Computed values

PdNb2O6 (C2/m) | mBJ (remark: doubtful: a missing or small moment may come from starting with too little spin, or none) | theoretical smallest direct gap 0.960 eV
aluminum nitride, applied [1-100]–[11-20] shear of +3% | HSEsol | theoretical smallest direct gap 5.568 eV [measured: unstrained AlN (2H, P63mc): band gap = 6.2 eV (300 K)]
B8 beryllium selenide, at 8 GPa | LDA | direction-averaged hole mass m_h (harmonic mean) 0.398 mₑ
CdHfSiO5 (C2/c) | r2SCAN | theoretical smallest direct gap 3.591 eV
infinite-layer SrCuO2, biaxial ε_∥ = -2.4%, (100) plane | HSE06 | volume per atom 12.8 Å³ per atom
Co2In (P63/mmc) | LDA | theoretical band gap 0.00 eV
LuInCr2O8 (P-3m1) | r2SCAN | volume per atom 16.9 Å³ per atom
CaAu5 (P6/mmm) | PBEsol+SOC (remark: doubtful) | density of electronic states g(E) within roughly 0.2 eV on either side of the Fermi level 0.345 states/eV per atom
K2TiBr4I2 (C2/m), at 3 GPa | PBEsol (remark: doubtful) | conduction-band effective mass 1.11 mₑ
Pb3Cd2S2Te3 (Cm) | evGW@r2SCAN | theoretical smallest direct gap 1.334 eV
Ag4InSn2Sb (I4/mmm) | MACE-MPA-0 (machine-learned potential) | formation energy from the elements 0.14 eV atom⁻¹
delafossite copper indium oxide | r2SCAN | theoretical band gap 0.68 eV